Calculated properties

W2C [P-31m], H bound to the C vacancy, lowest in energy of the symmetry-distinct C sites, H–W coordination number 6 / r2SCAN meta-GGA / shortest H-W distance: 2.07 Å / distance of H from the nearest ideal C site (a vacated one): 0.00 Å
W [Pm-3n], H at an interstitial site (H_i), competing low-energy geometry, H–W coordination number 4, d(H–nearest ideal W site) = 1.79 Å / r2SCAN meta-GGA / shortest H-W distance: 1.86 Å